First-principles data

| Compound | Symmetry | System | Method | Remark | Result |
|---|---|---|---|---|---|
| TiNbAl2 | Fm-3m | - | SCAN | doubtful: it includes the strain energy of another functional's geometry | enthalpy of formation -0.19 eV atom⁻¹ |
| ordered PbSnSe$_{0.5}$Te$_{1.5}$ | R3m, #160 | +0.5% isotropic strain within the (0001) plane | DFT-HSE06 | doubtful: the cells may differ in a second way, such as a distortion that only some of them made, so their differences needn't come from the stated change | theoretical E$_g$ 0.59 eV |
| TiWC$_2$ | R$\bar{3}$m, #166 | - | DFT-PBEsol | - | bulk resistivity at room temperature 30.6 μΩ·cm |
| AlGa$_2$Ir$_3$ | P4/mmm, #123 | -0.75% isotropic strain within the (001) plane | DFT-PBEsol | - | lowest zone-centre optic mode frequency (negative when imaginary) 70.39 cm^-1 |